| Compound | Functional | Work of separation per unit area [J m⁻²] | Shortest nearest-neighbour distance across the interface [Å] | Interface dipole Δ [eV] |
|---|---|---|---|---|
| Sr₃V₂O₈ (0001) (R3̄m) grown on SnO₂ (101) (P4₂/mnm) | r2SCAN+rVV10 | 1.21 | 2.08 | -4.33 |
| GaSb (110) (F4̄3m) grown on Xe (110) (Fm3̄m) | r2SCAN+rVV10 | 0.191 | 3.70 | 0.391 |